{"compound": "interstitial H in amorphous InGaZnO4 of low density (5.53 g/cm³)", "system": "168-atom sample no. 7, Fermi level at the conduction band minimum, against ½H2", "method": "HSE06 (relaxed in HSE06)", "remark": "a learned potential made the glass; the activation energy is too high, to judge by measurements", "formation plus migration energy for long-range diffusion, from the lowest-energy site, charge state +1 [eV]": 0.34}